Simulation summary

At the DFT (r2SCAN) level, a (100) slab of Ni₅Ge (ca. 11 Å thick, outermost nickel exchanged for cobalt) shows a net moment of 0.7 μB/atom.
According to DFT (r2SCAN), Ti₅Si₃ in P6₃/mcm, No. 193 has a lattice constant a of 7.446 Å and a lattice constant c of 5.110 Å. In experiments on Ti5Si3 (P63/mcm), a = 7.465, c = 5.162 Å (Mn5Si3 type).